[HSE06 on r2SCAN geometries] amorphous In-Ga-Zn oxide (In:Ga:Zn = 1:1:2), O vacancy holding one H (charge 0; as H on metal; the missing O was bonded to 2 In and 2 Zn; nearest metals In at 2.0 Å, Zn at 2.1 Å, In at 2.2 Å, Zn at 2.2 Å and Zn at 3.5 Å) (remark: not checked against measurements; a learned potential made the glass; this form is never the stable one in HSE06): standard deviation of the whole ESR pattern from In, Ga and H hyperfine splittings = 619.9 mT, standard deviation of the whole ESR pattern from In, Ga and H hyperfine splittings (without the nucleus that adds most) = 25.7 mT, participation ratio of the spin (as a share of a cell of about 160 atoms) = 0.027
[r²SCAN] a-InGaZnO4 (low density, 4.75 g/cc), O vacancy holding one H (charge 0; as H on metal; the missing O was bonded to 1 In, 1 Ga and 1 Zn; nearest metals In at 2.1 Å, Zn at 2.1 Å, Ga at 3.0 Å, Ga at 3.5 Å and Zn at 3.7 Å) (remark: not checked against measurements; a learned potential made the glass; this form is never the stable one in HSE06): standard deviation of the whole ESR pattern from In, Ga and H hyperfine splittings = 728.4 mT, standard deviation of the whole ESR pattern from In, Ga and H hyperfine splittings (without the nucleus that adds most) = 7.8 mT, participation ratio of the spin (as a share of a cell of about 170 atoms) = 0.017
[LAK on r2SCAN geometries] a-GaZnO (Ga:Zn = 5:1), O vacancy holding one H (charge 0; as H on metal; the missing O was bonded to 2 Ga and 1 Zn; nearest metals Ga at 1.6 Å, Ga at 1.9 Å, Zn at 2.3 Å, Ga at 3.0 Å and Ga at 3.3 Å) (remark: not checked against measurements; a learned potential made the glass; this form is never the stable one in HSE06): standard deviation of the whole ESR pattern from In, Ga and H hyperfine splittings = 62.7 mT, standard deviation of the whole ESR pattern from In, Ga and H hyperfine splittings (without the nucleus that adds most) = 21.3 mT, participation ratio of the spin (as a share of a cell of about 170 atoms) = 0.047
[r²SCAN] a-InGaO (In:Ga = 1:1), O vacancy (charge +1) (remark: not checked against measurements; a learned potential made the glass; such forms are almost never the stable ones; some sites may ionize in a larger cell; some sites aren't minima in HSE06): standard deviation of the whole ESR pattern from In, Ga and H hyperfine splittings (mean over 27 sites) = 220.6 mT, standard deviation of the whole ESR pattern from In, Ga and H hyperfine splittings (lowest of 27 sites) = 48.5 mT, standard deviation of the whole ESR pattern from In, Ga and H hyperfine splittings (highest of 27 sites) = 784.3 mT, scatter (1σ) of the standard deviation of the whole ESR pattern from In, Ga and H hyperfine splittings (over 27 sites) = 194.9 mT
[HSE06 on r2SCAN geometries] amorphous phase of In-Ga-Zn-O with 1:2:1 cation stoichiometry, O vacancy holding one H (charge 0; as H on metal; the missing O was bonded to 2 Ga and 1 Zn; nearest metals Ga at 1.7 Å, Ga at 1.9 Å, Zn at 2.6 Å, Ga at 3.0 Å and Ga at 3.2 Å) (remark: not checked against measurements; a learned potential made the glass; it may ionize in a larger cell; this form is never the stable one in HSE06): standard deviation of the whole ESR pattern from In, Ga and H hyperfine splittings = 150.9 mT, standard deviation of the whole ESR pattern from In, Ga and H hyperfine splittings (without the nucleus that adds most) = 29.4 mT, participation ratio of the spin (as a share of a cell of about 170 atoms) = 0.030
[LAK on r2SCAN geometries] a-GaZnO (Ga:Zn = 2:1), O vacancy holding one H (charge 0; as H on metal; the missing O was bonded to 2 Ga and 1 Zn; nearest metals Zn at 1.7 Å, Ga at 1.8 Å, Ga at 2.2 Å, Zn at 3.8 Å and Zn at 3.8 Å) (remark: not checked against measurements; a learned potential made the glass; the structure isn't a minimum in HSE06; it may ionize in a larger cell; this form is never the stable one in HSE06): standard deviation of the whole ESR pattern from In, Ga and H hyperfine splittings = 136.0 mT, standard deviation of the whole ESR pattern from In, Ga and H hyperfine splittings (without the nucleus that adds most) = 8.6 mT, participation ratio of the spin (as a share of a cell of about 170 atoms) = 0.029
[r²SCAN] a-InZnO (In:Zn = 1:2), O vacancy with one H 2.0 Å away (charge 0; as H on metal; the missing O was bonded to 2 In and 2 Zn; the metals nearest to the vacant site are Zn at 1.9 Å, In at 2.0 Å, In at 2.2 Å, Zn at 3.0 Å and Zn at 3.3 Å) (remark: not checked against measurements; a learned potential made the glass; it may ionize in a larger cell; this form is never the stable one in HSE06): standard deviation of the whole ESR pattern from In, Ga and H hyperfine splittings = 158.3 mT, standard deviation of the whole ESR pattern from In, Ga and H hyperfine splittings (without the nucleus that adds most) = 60.1 mT, participation ratio of the spin (as a share of a cell of about 160 atoms) = 0.098